Calculated properties

CuSbTeSe in #160, temperature: 300, bands: hse06, doping: 20
functional: Boltzmann transport at a constant relaxation time (r2SCAN's bands fitted to HSE06's, with spin-orbit coupling)
constant-relaxation-time thermoelectric power for 10²⁰ electrons/cm³ at 300 K: -35 μV/K
conductivity effective mass at an electron concentration of 10²⁰ cm⁻³ and 300 K: 0.21 m0
Fermi surface complexity factor at 300 K for an electron concentration of 10²⁰ cm⁻³: 1.3
maximum n-type power factor at 300 K (τ = 10 fs): 2.3 μW/(cm K²)
maximum n-type power factor along the best axis at 300 K (τ = 10 fs): 8.9 μW/(cm K²)
n-type power factor anisotropy at 300 K (best-axis peak over worst-axis value at the same doping): 1.8

tin germanide Sn₃Ge in #31, temperature: 300, bands: hse06, doping: 20
functional: Boltzmann transport at a constant relaxation time (r2SCAN's bands fitted to HSE06's, with spin-orbit coupling)
constant-relaxation-time thermoelectric power for 10²⁰ electrons/cm³ at 300 K: -75 μV/K
conductivity effective mass at an electron concentration of 10²⁰ cm⁻³ and 300 K: 0.12 m0
Fermi surface complexity factor at 300 K for an electron concentration of 10²⁰ cm⁻³: 9.9
maximum n-type power factor at 300 K (τ = 10 fs): 14.1 μW/(cm K²)
maximum n-type power factor along the best axis at 300 K (τ = 10 fs): 14.4 μW/(cm K²)
n-type power factor anisotropy at 300 K (best-axis peak over worst-axis value at the same doping): 1.0

mercury tungsten sulfide HgWS₂ in #164, temperature: 300, doping: 20
functional: a constant relaxation time in r2SCAN with spin-orbit coupling
constant-relaxation-time thermoelectric power for 10²⁰ electrons/cm³ at 300 K: -257 μV/K
S (p-type, 10²⁰ cm⁻³, 300 K, constant τ): 170 μV/K

c-Zr₃N₄ in #220, temperature: 300, doping: 20
functional: a constant relaxation time in r2SCAN with spin-orbit coupling
constant-relaxation-time thermoelectric power for 10²⁰ electrons/cm³ at 300 K: -88 μV/K
S (p-type, 10²⁰ cm⁻³, 300 K, constant τ): 160 μV/K

cadmium tin telluride CdSnTe₂ in #122, temperature: 300, bands: hse06, doping: 20
functional: Boltzmann transport at a constant relaxation time (r2SCAN's bands fitted to HSE06's, with spin-orbit coupling)
constant-relaxation-time thermoelectric power for 10²⁰ electrons/cm³ at 300 K: -91 μV/K
conductivity effective mass at an electron concentration of 10²⁰ cm⁻³ and 300 K: 0.38 m0
Fermi surface complexity factor at 300 K for an electron concentration of 10²⁰ cm⁻³: 2.5
maximum n-type power factor at 300 K (τ = 10 fs): 6.4 μW/(cm K²)
maximum n-type power factor along the best axis at 300 K (τ = 10 fs): 8.5 μW/(cm K²)
n-type power factor anisotropy at 300 K (best-axis peak over worst-axis value at the same doping): 3.9

La₂GeS in #141, temperature: 300, bands: hse06, doping: 20
functional: Boltzmann transport at a constant relaxation time (r2SCAN's bands fitted to HSE06's, with spin-orbit coupling)
constant-relaxation-time thermoelectric power for 10²⁰ electrons/cm³ at 300 K: -4 μV/K
conductivity effective mass at an electron concentration of 10²⁰ cm⁻³ and 300 K: 0.24 m0
Fermi surface complexity factor at 300 K for an electron concentration of 10²⁰ cm⁻³: 5.4
S (p-type, 10²⁰ cm⁻³, 300 K, constant τ): -3 μV/K
transport effective mass of holes for p = 10²⁰ cm⁻³ at 300 K: 0.23 m0
p-type Fermi surface complexity factor Nv*K* at 10²⁰ cm⁻³ and 300 K: 3.8

ZrMoTeSeS2 in P-3m1, temperature: 300, bands: hse06, doping: 20
functional: Boltzmann transport at a constant relaxation time (r2SCAN's bands fitted to HSE06's, with spin-orbit coupling)
constant-relaxation-time thermoelectric power for 10²⁰ electrons/cm³ at 300 K: -153 μV/K
conductivity effective mass at an electron concentration of 10²⁰ cm⁻³ and 300 K: 0.63 m0
Fermi surface complexity factor at 300 K for an electron concentration of 10²⁰ cm⁻³: 3.1
maximum n-type power factor at 300 K (τ = 10 fs): 10.4 μW/(cm K²)
maximum n-type power factor along the best axis at 300 K (τ = 10 fs): 15.6 μW/(cm K²)
n-type power factor anisotropy at 300 K (best-axis peak over worst-axis value at the same doping): 1000

HfTeS in #12, temperature: 300, bands: hse06, doping: 20
functional: Boltzmann transport at a constant relaxation time (r2SCAN's bands fitted to HSE06's, with spin-orbit coupling)
constant-relaxation-time thermoelectric power for 10²⁰ electrons/cm³ at 300 K: -75 μV/K
conductivity effective mass at an electron concentration of 10²⁰ cm⁻³ and 300 K: 0.56 m0
Fermi surface complexity factor at 300 K for an electron concentration of 10²⁰ cm⁻³: 3.9
S (p-type, 10²⁰ cm⁻³, 300 K, constant τ): 62 μV/K
transport effective mass of holes for p = 10²⁰ cm⁻³ at 300 K: 0.25 m0
p-type Fermi surface complexity factor Nv*K* at 10²⁰ cm⁻³ and 300 K: 2.8